Relaxed structures from a DFT study of Sn at the coincidence interface of Mo(110) with Ru(0001)

They can include metastable forms and reference structures, such as a clean host or a free molecule. Learned potentials proposed many of the starting structures, and made any amorphous part.

A periodic cell (Mo89Ru64Sn), relaxed in r2SCAN with the first 31 atoms held:
154
Lattice="-5.4571 -7.7175 0 11.8238 -2.5725 0 -0.0549 -0.0776 21.9907" pbc="T T T"
Ru -0.762 -8.306 18.39
Ru -5.352 -7.652 18.4
Ru 6.519 -7.525 18.443
Ru 1.784 -7.045 18.424
Ru 4.373 -6.079 18.427
Ru -0.421 -5.485 18.424
Ru 6.842 -4.699 18.4
Ru 9.372 -3.754 18.443
Ru 4.514 -3.25 18.439
Ru -0.374 -2.723 18.427
Ru 2.247 -1.646 18.439
Ru 4.053 -8.742 18.524
Ru -2.884 -6.584 18.488
Ru 9.046 -6.485 18.524
Ru 7.026 -2.016 18.488
Ru 2.083 -4.283 18.559
Mo -3.232 -7.916 20.695
Mo 2.267 -7.928 20.73
Mo 4.991 -7.882 20.741
Mo 7.729 -7.918 20.704
Mo -0.415 -7.815 20.73
Mo 1.317 -5.367 20.724
Mo 6.768 -5.431 20.709
Mo -1.415 -5.324 20.73
Mo 4.039 -5.251 20.724
Mo 9.545 -5.314 20.741
Mo 0.518 -2.761 20.724
Mo 5.887 -2.788 20.695
Mo 11.262 -2.821 20.709
Mo 3.181 -2.73 20.727
Mo 8.598 -2.744 20.704
Mo 1.391 -9.126 0.943
Mo 6.842 -9.133 0.947
Mo -2.252 -6.55 0.942
Mo 5.033 -3.975 0.946
Mo 7.749 -3.987 0.947
Mo 1.391 -1.398 0.946
Mo 4.126 -1.395 0.947
Mo 4.114 -9.132 0.953
Mo 5.935 -6.558 0.959
Mo 8.66 -6.557 0.953
Mo 0.487 -6.543 0.975
Mo 3.209 -6.546 0.956
Mo -0.425 -3.976 0.956
Mo 2.304 -3.971 0.965
Mo 10.48 -3.983 0.959
Mo -3.164 -7.845 3.174
Mo -0.432 -7.842 3.169
Mo 2.297 -7.847 3.174
Mo 5.023 -7.847 3.177
Mo 7.749 -7.849 3.171
Mo -1.346 -5.272 3.174
Mo 1.387 -5.27 3.17
Mo 4.117 -5.27 3.176
Mo 6.841 -5.276 3.166
Mo 9.57 -5.274 3.177
Mo 0.478 -2.696 3.176
Mo 3.208 -2.695 3.172
Mo 5.934 -2.702 3.173
Mo 8.658 -2.703 3.172
Mo 11.387 -2.703 3.167
Mo 1.386 -9.143 5.393
Mo 4.11 -9.14 5.392
Mo 6.843 -9.146 5.407
Mo -2.262 -6.561 5.39
Mo 0.478 -6.559 5.385
Mo 3.2 -6.562 5.403
Mo 5.928 -6.57 5.399
Mo 8.655 -6.566 5.393
Mo -0.433 -3.992 5.403
Mo 2.291 -3.992 5.394
Mo 5.028 -3.998 5.393
Mo 7.74 -3.991 5.407
Mo 10.474 -3.997 5.398
Mo 1.374 -1.414 5.395
Mo 4.112 -1.419 5.383
Mo -0.427 -7.83 7.549
Mo -3.165 -7.874 7.641
Mo 2.301 -7.864 7.622
Mo 5.01 -7.86 7.614
Mo 7.742 -7.86 7.616
Mo -1.358 -5.278 7.62
Mo 1.378 -5.287 7.623
Mo 4.108 -5.296 7.628
Mo 6.842 -5.303 7.619
Mo 9.564 -5.293 7.612
Mo 0.457 -2.715 7.629
Mo 3.177 -2.749 7.572
Mo 5.911 -2.715 7.642
Mo 8.658 -2.718 7.617
Mo 11.362 -2.712 7.622
Mo 6.826 -9.174 9.839
Mo 0.438 -6.619 9.829
Mo 7.724 -4.018 9.84
Sn 4.146 -1.377 9.798
Mo 1.489 -9.21 9.871
Mo 4.126 -9.104 9.864
Mo 5.934 -6.682 9.852
Mo -2.359 -6.493 9.875
Mo 3.179 -6.517 9.866
Mo 8.687 -6.541 9.859
Mo 5.033 -4.103 9.864
Mo -0.382 -4.005 9.865
Mo 2.278 -4.013 9.89
Mo 10.37 -4.035 9.855
Mo 1.279 -1.447 9.863
Ru 8.081 -7.75 12.043
Ru 1.155 -5.591 12.03
Ru 8.635 -2.354 12.048
Ru -3.879 -7.842 12.113
Ru 3.654 -4.578 12.128
Ru 6.164 -3.369 12.111
Ru 1.275 -2.901 12.125
Ru 5.664 -8.86 12.16
Ru 0.821 -8.282 12.153
Ru 3.405 -7.339 12.166
Ru -1.269 -6.8 12.154
Ru 5.87 -5.99 12.192
Ru 8.393 -5.005 12.159
Ru -1.244 -4.046 12.163
Ru -0.797 -1.275 12.196
Ru 3.789 -1.86 12.267
Ru 1.805 -7.069 14.227
Ru -2.942 -6.579 14.249
Ru -0.454 -5.47 14.227
Ru 7.048 -2.067 14.249
Ru 6.386 -10.253 14.261
Ru 4.067 -8.738 14.286
Ru -0.715 -8.238 14.263
Ru 6.564 -7.54 14.252
Ru 9.041 -6.468 14.286
Ru 4.297 -5.991 14.258
Ru 6.841 -4.788 14.258
Ru 2.049 -4.33 14.267
Ru 9.339 -3.716 14.252
Ru 4.552 -3.28 14.252
Ru -0.266 -2.762 14.259
Ru 2.2 -1.618 14.252
Ru 5.648 -8.836 16.344
Ru 0.879 -8.356 16.333
Ru -3.829 -7.879 16.308
Ru 8.141 -7.751 16.326
Ru -1.359 -6.773 16.332
Ru 5.916 -6.084 16.34
Ru 1.143 -5.61 16.292
Ru 8.423 -5.012 16.344
Ru 3.626 -4.556 16.337
Ru 6.119 -3.338 16.305
Ru 1.309 -2.919 16.337
Ru 8.614 -2.297 16.327
Ru 3.807 -1.84 16.311
Ru -0.896 -1.267 16.341
Ru 3.37 -7.284 16.354
Ru -1.179 -4.068 16.353

A periodic cell (Mo89Ru64Sn), relaxed in r2SCAN with the first 31 atoms held:
154
Lattice="-5.4571 -7.7175 0 11.8238 -2.5725 0 -0.0549 -0.0776 21.9907" pbc="T T T"
Ru -0.762 -8.306 18.39
Ru -5.352 -7.652 18.4
Ru 6.519 -7.525 18.443
Ru 1.784 -7.045 18.424
Ru 4.373 -6.079 18.427
Ru -0.421 -5.485 18.424
Ru 6.842 -4.699 18.4
Ru 9.372 -3.754 18.443
Ru 4.514 -3.25 18.439
Ru -0.374 -2.723 18.427
Ru 2.247 -1.646 18.439
Ru 4.053 -8.742 18.524
Ru -2.884 -6.584 18.488
Ru 9.046 -6.485 18.524
Ru 7.026 -2.016 18.488
Ru 2.083 -4.283 18.559
Mo -3.232 -7.916 20.695
Mo 2.267 -7.928 20.73
Mo 4.991 -7.882 20.741
Mo 7.729 -7.918 20.704
Mo -0.415 -7.815 20.73
Mo 1.317 -5.367 20.724
Mo 6.768 -5.431 20.709
Mo -1.415 -5.324 20.73
Mo 4.039 -5.251 20.724
Mo 9.545 -5.314 20.741
Mo 0.518 -2.761 20.724
Mo 5.887 -2.788 20.695
Mo 11.262 -2.821 20.709
Mo 3.181 -2.73 20.727
Mo 8.598 -2.744 20.704
Mo 1.396 -9.118 0.946
Mo 6.848 -9.126 0.947
Mo -2.246 -6.541 0.945
Mo 8.662 -6.546 0.95
Mo 5.037 -3.967 0.947
Mo 7.754 -3.977 0.949
Mo 4.131 -1.388 0.948
Mo 4.119 -9.123 0.953
Mo 0.495 -6.538 0.972
Mo 3.211 -6.535 0.961
Mo 5.941 -6.549 0.961
Mo -0.417 -3.971 0.961
Mo 2.308 -3.963 0.966
Mo 10.486 -3.975 0.959
Mo 1.397 -1.392 0.951
Mo -3.15 -7.831 3.178
Mo -0.422 -7.824 3.176
Mo 2.309 -7.831 3.176
Mo 5.031 -7.83 3.174
Mo 7.762 -7.835 3.175
Mo -1.335 -5.253 3.165
Mo 1.398 -5.251 3.183
Mo 4.128 -5.252 3.175
Mo 6.848 -5.258 3.169
Mo 9.584 -5.259 3.178
Mo 0.489 -2.678 3.178
Mo 3.221 -2.679 3.174
Mo 5.941 -2.682 3.177
Mo 8.669 -2.687 3.173
Mo 11.395 -2.687 3.167
Mo 1.399 -9.115 5.396
Mo 4.134 -9.121 5.405
Mo 6.85 -9.115 5.394
Mo -2.238 -6.54 5.396
Mo 0.488 -6.54 5.399
Mo 3.22 -6.537 5.4
Mo 5.94 -6.543 5.397
Mo 8.672 -6.54 5.394
Mo -0.423 -3.971 5.398
Mo 2.315 -3.967 5.404
Mo 5.029 -3.962 5.412
Mo 7.759 -3.968 5.395
Mo 10.487 -3.969 5.4
Mo 1.397 -1.395 5.388
Mo 4.131 -1.397 5.409
Mo -3.126 -7.799 7.6
Mo -0.403 -7.819 7.606
Mo 2.317 -7.823 7.622
Mo 5.028 -7.823 7.606
Mo 7.763 -7.823 7.61
Mo 1.412 -5.254 7.618
Mo 4.136 -5.256 7.629
Mo 6.854 -5.263 7.619
Mo 9.569 -5.259 7.608
Mo -1.33 -5.248 7.62
Mo 0.466 -2.707 7.595
Mo 5.954 -2.686 7.631
Mo 8.661 -2.676 7.619
Mo 11.41 -2.694 7.644
Mo 3.21 -2.661 7.66
Mo 6.843 -9.058 9.816
Mo 0.469 -6.567 9.826
Mo 5.971 -6.622 9.847
Mo 7.722 -3.988 9.837
Mo 1.443 -9.153 9.863
Mo 4.151 -9.073 9.86
Mo -2.283 -6.517 9.853
Mo 3.225 -6.493 9.869
Mo 8.709 -6.521 9.858
Mo 2.327 -4.055 9.867
Mo -0.371 -3.967 9.863
Mo 5.009 -3.979 9.878
Mo 10.307 -3.985 9.863
Sn 1.383 -1.431 9.902
Mo 4.283 -1.297 9.855
Ru 8.069 -7.759 12.034
Ru 8.627 -2.362 12.023
Ru 0.813 -8.305 12.149
Ru -1.299 -6.818 12.146
Ru 1.155 -5.606 12.056
Ru 3.633 -4.585 12.142
Ru 6.169 -3.365 12.106
Ru 5.667 -8.874 12.155
Ru -3.884 -7.818 12.174
Ru 3.37 -7.357 12.169
Ru 5.849 -6.005 12.192
Ru 8.38 -5.01 12.156
Ru -1.252 -4.074 12.163
Ru 1.294 -2.945 12.177
Ru 3.763 -1.923 12.154
Ru -0.85 -1.296 12.21
Ru -0.735 -8.266 14.24
Ru 6.551 -7.541 14.248
Ru 1.791 -7.073 14.235
Ru -2.939 -6.581 14.24
Ru -0.458 -5.482 14.228
Ru 9.335 -3.72 14.245
Ru 7.04 -2.066 14.244
Ru 6.368 -10.257 14.266
Ru 4.064 -8.741 14.288
Ru 9.037 -6.472 14.289
Ru 4.287 -6.001 14.259
Ru 6.832 -4.798 14.256
Ru 2.044 -4.336 14.27
Ru 4.543 -3.274 14.253
Ru -0.278 -2.775 14.258
Ru 2.215 -1.626 14.251
Ru 5.644 -8.838 16.343
Ru 0.871 -8.361 16.332
Ru -3.831 -7.882 16.304
Ru 8.135 -7.755 16.321
Ru -1.358 -6.784 16.328
Ru 5.91 -6.087 16.343
Ru 1.139 -5.61 16.298
Ru 8.42 -5.014 16.343
Ru 3.625 -4.56 16.339
Ru -1.182 -4.071 16.347
Ru 6.116 -3.34 16.303
Ru 1.304 -2.92 16.339
Ru 8.61 -2.302 16.323
Ru 3.805 -1.841 16.305
Ru -0.902 -1.274 16.339
Ru 3.365 -7.288 16.353

A periodic cell (Mo89Ru64Sn), relaxed in r2SCAN with the first 31 atoms held:
154
Lattice="-5.4571 -7.7175 0 11.8238 -2.5725 0 -0.0549 -0.0776 21.9907" pbc="T T T"
Ru -0.762 -8.306 18.39
Ru -5.352 -7.652 18.4
Ru 6.519 -7.525 18.443
Ru 1.784 -7.045 18.424
Ru 4.373 -6.079 18.427
Ru -0.421 -5.485 18.424
Ru 6.842 -4.699 18.4
Ru 9.372 -3.754 18.443
Ru 4.514 -3.25 18.439
Ru -0.374 -2.723 18.427
Ru 2.247 -1.646 18.439
Ru 4.053 -8.742 18.524
Ru -2.884 -6.584 18.488
Ru 9.046 -6.485 18.524
Ru 7.026 -2.016 18.488
Ru 2.083 -4.283 18.559
Mo -3.232 -7.916 20.695
Mo 2.267 -7.928 20.73
Mo 4.991 -7.882 20.741
Mo 7.729 -7.918 20.704
Mo -0.415 -7.815 20.73
Mo 1.317 -5.367 20.724
Mo 6.768 -5.431 20.709
Mo -1.415 -5.324 20.73
Mo 4.039 -5.251 20.724
Mo 9.545 -5.314 20.741
Mo 0.518 -2.761 20.724
Mo 5.887 -2.788 20.695
Mo 11.262 -2.821 20.709
Mo 3.181 -2.73 20.727
Mo 8.598 -2.744 20.704
Mo 1.402 -9.123 0.943
Mo 6.853 -9.13 0.947
Mo -2.238 -6.549 0.939
Mo 5.044 -3.972 0.948
Mo 7.759 -3.983 0.947
Mo 1.403 -1.396 0.947
Mo 4.136 -1.392 0.948
Mo 4.126 -9.128 0.953
Mo 5.943 -6.552 0.955
Mo 8.67 -6.554 0.953
Mo 0.498 -6.541 0.975
Mo 3.217 -6.542 0.96
Mo -0.411 -3.975 0.959
Mo 2.315 -3.969 0.964
Mo 10.491 -3.98 0.96
Mo -3.14 -7.84 3.175
Mo -0.408 -7.836 3.173
Mo 2.318 -7.84 3.174
Mo 5.043 -7.84 3.176
Mo 7.771 -7.842 3.161
Mo -1.323 -5.264 3.174
Mo 1.412 -5.264 3.178
Mo 4.137 -5.262 3.177
Mo 6.861 -5.269 3.169
Mo 9.592 -5.267 3.174
Mo 0.503 -2.692 3.174
Mo 3.23 -2.69 3.172
Mo 5.954 -2.692 3.175
Mo 8.677 -2.694 3.171
Mo 11.408 -2.698 3.166
Mo 1.423 -9.134 5.409
Mo 4.137 -9.125 5.393
Mo 6.873 -9.128 5.389
Mo -2.225 -6.557 5.395
Mo 0.509 -6.556 5.398
Mo 3.235 -6.552 5.403
Mo 5.958 -6.557 5.401
Mo 8.683 -6.561 5.382
Mo -0.395 -3.987 5.394
Mo 2.323 -3.976 5.413
Mo 5.054 -3.982 5.398
Mo 7.773 -3.978 5.396
Mo 10.508 -3.986 5.378
Mo 1.419 -1.413 5.394
Mo 4.146 -1.408 5.403
Mo -3.114 -7.847 7.625
Mo -0.397 -7.841 7.604
Mo 2.332 -7.84 7.625
Mo 5.05 -7.838 7.616
Mo 7.791 -7.846 7.616
Mo -1.306 -5.276 7.613
Mo 1.435 -5.275 7.618
Mo 4.15 -5.271 7.637
Mo 6.865 -5.279 7.62
Mo 9.588 -5.312 7.551
Mo 0.51 -2.692 7.64
Mo 3.256 -2.698 7.63
Mo 5.957 -2.694 7.628
Mo 8.71 -2.711 7.645
Mo 11.442 -2.669 7.567
Mo 6.884 -9.147 9.836
Mo 0.491 -6.609 9.819
Mo 7.673 -4.002 9.847
Sn 10.464 -4.014 9.792
Mo 1.44 -9.177 9.86
Mo 4.126 -9.025 9.882
Mo 6 -6.662 9.85
Mo -2.276 -6.55 9.856
Mo 3.249 -6.489 9.88
Mo 8.729 -6.534 9.86
Mo -0.311 -4.071 9.863
Mo 2.327 -3.988 9.882
Mo 5.025 -4.011 9.876
Mo 1.509 -1.441 9.875
Mo 4.224 -1.329 9.851
Ru 8.074 -7.751 12.027
Ru 1.138 -5.589 12.048
Ru 5.663 -8.842 12.146
Ru 0.806 -8.304 12.145
Ru -3.904 -7.816 12.107
Ru -1.301 -6.82 12.139
Ru 3.627 -4.575 12.138
Ru 6.156 -3.357 12.115
Ru 1.251 -2.908 12.131
Ru 8.587 -2.329 12.074
Ru 3.357 -7.334 12.189
Ru 5.821 -5.994 12.184
Ru 8.375 -4.985 12.166
Ru -1.251 -4.064 12.166
Ru 3.722 -1.91 12.158
Ru -0.875 -1.291 12.287
Ru -0.748 -8.263 14.231
Ru 6.55 -7.534 14.244
Ru 1.778 -7.062 14.238
Ru -2.947 -6.583 14.242
Ru -0.467 -5.473 14.227
Ru 7.032 -2.058 14.248
Ru 6.374 -10.242 14.252
Ru 4.06 -8.73 14.29
Ru 9.032 -6.466 14.289
Ru 4.277 -5.993 14.264
Ru 6.824 -4.796 14.254
Ru 2.034 -4.325 14.264
Ru 9.297 -3.708 14.265
Ru 4.531 -3.265 14.253
Ru -0.275 -2.782 14.264
Ru 2.196 -1.616 14.25
Ru 5.643 -8.835 16.341
Ru 0.862 -8.356 16.331
Ru -3.839 -7.877 16.303
Ru 8.134 -7.752 16.322
Ru -1.364 -6.781 16.33
Ru 5.907 -6.085 16.343
Ru 1.134 -5.604 16.297
Ru 8.414 -5.013 16.346
Ru 3.616 -4.555 16.339
Ru -1.187 -4.07 16.35
Ru 10.918 -3.838 16.34
Ru 6.11 -3.338 16.301
Ru 1.303 -2.918 16.338
Ru 8.604 -2.293 16.329
Ru 3.799 -1.836 16.309
Ru 3.36 -7.282 16.354

A periodic cell (Mo89Ru64Sn), relaxed in r2SCAN with the first 31 atoms held:
154
Lattice="-5.4571 -7.7175 0 11.8238 -2.5725 0 -0.0549 -0.0776 21.9907" pbc="T T T"
Ru -0.762 -8.306 18.39
Ru -5.352 -7.652 18.4
Ru 6.519 -7.525 18.443
Ru 1.784 -7.045 18.424
Ru 4.373 -6.079 18.427
Ru -0.421 -5.485 18.424
Ru 6.842 -4.699 18.4
Ru 9.372 -3.754 18.443
Ru 4.514 -3.25 18.439
Ru -0.374 -2.723 18.427
Ru 2.247 -1.646 18.439
Ru 4.053 -8.742 18.524
Ru -2.884 -6.584 18.488
Ru 9.046 -6.485 18.524
Ru 7.026 -2.016 18.488
Ru 2.083 -4.283 18.559
Mo -3.232 -7.916 20.695
Mo 2.267 -7.928 20.73
Mo 4.991 -7.882 20.741
Mo 7.729 -7.918 20.704
Mo -0.415 -7.815 20.73
Mo 1.317 -5.367 20.724
Mo 6.768 -5.431 20.709
Mo -1.415 -5.324 20.73
Mo 4.039 -5.251 20.724
Mo 9.545 -5.314 20.741
Mo 0.518 -2.761 20.724
Mo 5.887 -2.788 20.695
Mo 11.262 -2.821 20.709
Mo 3.181 -2.73 20.727
Mo 8.598 -2.744 20.704
Mo 1.397 -9.116 0.944
Mo 6.848 -9.124 0.949
Mo -2.246 -6.54 0.943
Mo 5.041 -3.968 0.944
Mo 7.754 -3.977 0.948
Mo 1.394 -1.387 0.945
Mo 4.131 -1.388 0.948
Mo 4.12 -9.122 0.953
Mo 0.491 -6.535 0.978
Mo 3.212 -6.534 0.96
Mo 5.94 -6.548 0.962
Mo 8.665 -6.547 0.953
Mo -0.416 -3.969 0.959
Mo 2.308 -3.962 0.967
Mo 10.487 -3.974 0.962
Mo -3.147 -7.827 3.178
Mo -0.418 -7.819 3.172
Mo 2.31 -7.827 3.174
Mo 5.032 -7.827 3.177
Mo 7.763 -7.83 3.172
Mo -1.335 -5.251 3.174
Mo 1.399 -5.25 3.183
Mo 6.853 -5.258 3.17
Mo 9.583 -5.256 3.176
Mo 4.125 -5.249 3.181
Mo 0.492 -2.679 3.183
Mo 3.221 -2.674 3.166
Mo 5.943 -2.678 3.179
Mo 8.671 -2.683 3.171
Mo 11.397 -2.684 3.17
Mo 1.403 -9.113 5.394
Mo 4.119 -9.104 5.406
Mo 6.855 -9.113 5.394
Mo -2.241 -6.535 5.397
Mo 0.491 -6.535 5.39
Mo 3.222 -6.536 5.405
Mo 5.946 -6.54 5.398
Mo 8.684 -6.544 5.406
Mo -0.421 -3.959 5.403
Mo 2.313 -3.961 5.411
Mo 5.037 -3.965 5.401
Mo 7.763 -3.966 5.394
Mo 10.491 -3.967 5.4
Mo 1.398 -1.392 5.4
Mo 4.123 -1.396 5.399
Mo -3.158 -7.82 7.628
Mo -0.428 -7.844 7.565
Mo 5.047 -7.828 7.609
Mo 7.762 -7.823 7.611
Mo 6.858 -5.257 7.619
Mo 1.426 -5.207 7.599
Mo 4.147 -5.244 7.634
Mo 9.578 -5.245 7.607
Mo 0.492 -2.659 7.634
Mo 3.231 -2.659 7.637
Mo 5.953 -2.683 7.628
Mo 8.675 -2.68 7.613
Mo 11.397 -2.68 7.62
Mo 2.304 -7.803 7.651
Mo -1.308 -5.248 7.652
Mo 6.835 -9.141 9.839
Mo 5.993 -6.627 9.85
Mo -2.381 -6.539 9.85
Mo 7.743 -3.992 9.837
Mo 10.397 -3.958 9.85
Mo 1.444 -9.245 9.855
Mo 4.136 -9.06 9.86
Sn 0.448 -6.596 9.873
Mo 3.32 -6.457 9.852
Mo 8.718 -6.511 9.86
Mo 2.319 -3.951 9.888
Mo 5.022 -3.97 9.887
Mo -0.379 -3.843 9.851
Mo 1.4 -1.408 9.888
Mo 4.186 -1.305 9.854
Ru 8.088 -7.77 12.023
Ru 8.616 -2.356 12.023
Ru -3.889 -7.844 12.118
Ru 1.171 -5.568 12.144
Ru 3.64 -4.595 12.138
Ru 6.171 -3.382 12.117
Ru 1.266 -2.917 12.136
Ru 5.663 -8.877 12.157
Ru 0.838 -8.361 12.168
Ru 3.383 -7.346 12.167
Ru -1.347 -6.813 12.166
Ru 5.843 -6.009 12.191
Ru 8.377 -5.012 12.156
Ru -1.24 -4.077 12.166
Ru 3.744 -1.93 12.153
Ru -0.802 -1.307 12.192
Ru -0.737 -8.271 14.227
Ru 6.559 -7.549 14.243
Ru 1.799 -7.079 14.233
Ru -2.941 -6.59 14.241
Ru -0.46 -5.481 14.233
Ru 9.334 -3.723 14.243
Ru 7.04 -2.071 14.241
Ru 6.374 -10.267 14.261
Ru 4.066 -8.744 14.283
Ru 9.039 -6.471 14.281
Ru 4.294 -6.006 14.268
Ru 6.834 -4.806 14.26
Ru 2.047 -4.333 14.267
Ru 4.54 -3.278 14.255
Ru -0.28 -2.771 14.268
Ru 2.208 -1.629 14.254
Ru 5.645 -8.84 16.343
Ru 0.866 -8.363 16.331
Ru -3.83 -7.882 16.305
Ru 8.138 -7.757 16.32
Ru 3.366 -7.291 16.348
Ru -1.36 -6.789 16.33
Ru 5.915 -6.094 16.343
Ru 1.141 -5.613 16.297
Ru 8.422 -5.016 16.343
Ru 3.625 -4.562 16.339
Ru -1.183 -4.074 16.347
Ru 10.919 -3.844 16.343
Ru 6.117 -3.341 16.303
Ru 1.304 -2.922 16.338
Ru 8.61 -2.305 16.321
Ru 3.808 -1.84 16.307

A periodic cell (Mo89Ru64Sn), relaxed in r2SCAN with the first 31 atoms held:
154
Lattice="-5.4571 -7.7175 0 11.8238 -2.5725 0 -0.0549 -0.0776 21.9907" pbc="T T T"
Ru -0.762 -8.306 18.39
Ru -5.352 -7.652 18.4
Ru 6.519 -7.525 18.443
Ru 1.784 -7.045 18.424
Ru 4.373 -6.079 18.427
Ru -0.421 -5.485 18.424
Ru 6.842 -4.699 18.4
Ru 9.372 -3.754 18.443
Ru 4.514 -3.25 18.439
Ru -0.374 -2.723 18.427
Ru 2.247 -1.646 18.439
Ru 4.053 -8.742 18.524
Ru -2.884 -6.584 18.488
Ru 9.046 -6.485 18.524
Ru 7.026 -2.016 18.488
Ru 2.083 -4.283 18.559
Mo -3.232 -7.916 20.695
Mo 2.267 -7.928 20.73
Mo 4.991 -7.882 20.741
Mo 7.729 -7.918 20.704
Mo -0.415 -7.815 20.73
Mo 1.317 -5.367 20.724
Mo 6.768 -5.431 20.709
Mo -1.415 -5.324 20.73
Mo 4.039 -5.251 20.724
Mo 9.545 -5.314 20.741
Mo 0.518 -2.761 20.724
Mo 5.887 -2.788 20.695
Mo 11.262 -2.821 20.709
Mo 3.181 -2.73 20.727
Mo 8.598 -2.744 20.704
Mo 1.398 -9.114 0.944
Mo 6.847 -9.12 0.944
Mo -2.245 -6.54 0.945
Mo 5.039 -3.964 0.948
Mo 7.755 -3.975 0.947
Mo 1.399 -1.388 0.948
Mo 4.135 -1.387 0.944
Mo 4.122 -9.121 0.954
Mo 0.493 -6.534 0.974
Mo 3.213 -6.533 0.959
Mo 5.942 -6.546 0.961
Mo 8.667 -6.545 0.952
Mo -0.415 -3.967 0.961
Mo 2.31 -3.961 0.965
Mo 10.488 -3.972 0.958
Mo -3.146 -7.824 3.167
Mo -0.418 -7.819 3.174
Mo 2.311 -7.824 3.174
Mo 5.033 -7.824 3.176
Mo 7.766 -7.827 3.172
Mo 1.402 -5.251 3.18
Mo 6.853 -5.254 3.166
Mo 9.583 -5.251 3.174
Mo -1.33 -5.248 3.175
Mo 4.129 -5.248 3.175
Mo 0.492 -2.675 3.178
Mo 3.22 -2.674 3.175
Mo 5.946 -2.678 3.176
Mo 8.672 -2.681 3.171
Mo 11.402 -2.683 3.17
Mo 1.401 -9.107 5.395
Mo 4.129 -9.106 5.391
Mo 6.86 -9.111 5.396
Mo -2.237 -6.537 5.394
Mo 0.498 -6.535 5.398
Mo 3.215 -6.525 5.415
Mo 5.947 -6.537 5.394
Mo 8.674 -6.533 5.391
Mo -0.414 -3.959 5.387
Mo 2.318 -3.961 5.408
Mo 5.04 -3.963 5.395
Mo 7.769 -3.966 5.402
Mo 10.49 -3.96 5.395
Mo 1.406 -1.384 5.393
Mo 4.132 -1.386 5.407
Mo -3.142 -7.82 7.634
Mo -0.41 -7.823 7.607
Mo 2.328 -7.821 7.62
Mo 5.041 -7.821 7.611
Mo 7.764 -7.825 7.608
Mo -1.338 -5.271 7.587
Mo 4.147 -5.251 7.626
Mo 6.848 -5.251 7.612
Mo 9.591 -5.258 7.616
Mo 1.392 -5.229 7.646
Mo 3.241 -2.667 7.631
Mo 5.953 -2.672 7.633
Mo 8.665 -2.663 7.61
Mo 11.398 -2.668 7.615
Mo 0.507 -2.627 7.584
Mo 6.868 -9.132 9.834
Mo 0.509 -6.653 9.834
Mo 8.645 -6.509 9.826
Mo 7.75 -3.982 9.833
Mo 4.194 -1.299 9.85
Mo 1.429 -9.165 9.866
Mo 4.142 -9.058 9.853
Mo 5.977 -6.635 9.854
Mo -2.296 -6.528 9.868
Mo 3.234 -6.467 9.863
Mo 2.434 -3.958 9.875
Mo 5.045 -3.975 9.877
Sn -0.331 -3.94 9.861
Mo 10.359 -3.88 9.852
Mo 1.417 -1.409 9.887
Ru 8.071 -7.758 12.031
Ru 8.634 -2.367 12.026
Ru 5.662 -8.878 12.146
Ru -3.892 -7.836 12.12
Ru -1.291 -6.83 12.139
Ru 1.163 -5.631 12.07
Ru 3.638 -4.587 12.149
Ru 6.168 -3.367 12.111
Ru 0.811 -8.318 12.158
Ru 3.37 -7.363 12.156
Ru 5.846 -6.006 12.195
Ru 8.377 -5.016 12.156
Ru -1.266 -4.068 12.245
Ru 1.278 -2.909 12.153
Ru 3.746 -1.931 12.153
Ru -0.804 -1.305 12.202
Ru -0.742 -8.272 14.233
Ru 6.555 -7.547 14.246
Ru 1.793 -7.072 14.233
Ru -2.938 -6.59 14.242
Ru -0.447 -5.499 14.236
Ru 9.334 -3.722 14.249
Ru 7.045 -2.071 14.248
Ru 2.209 -1.635 14.249
Ru 6.371 -10.268 14.258
Ru 4.065 -8.748 14.281
Ru 9.026 -6.474 14.288
Ru 4.288 -6.011 14.264
Ru 6.833 -4.802 14.256
Ru 2.051 -4.344 14.271
Ru 4.544 -3.277 14.256
Ru -0.27 -2.768 14.276
Ru 5.643 -8.841 16.344
Ru 0.868 -8.363 16.33
Ru -3.832 -7.886 16.302
Ru 8.134 -7.758 16.321
Ru -1.362 -6.786 16.326
Ru 5.913 -6.092 16.342
Ru 1.142 -5.615 16.301
Ru 8.417 -5.014 16.343
Ru 3.625 -4.563 16.34
Ru 10.92 -3.846 16.341
Ru 6.118 -3.343 16.302
Ru 1.307 -2.925 16.341
Ru 8.613 -2.303 16.324
Ru 3.805 -1.845 16.311
Ru 3.366 -7.293 16.35
Ru -1.184 -4.077 16.352
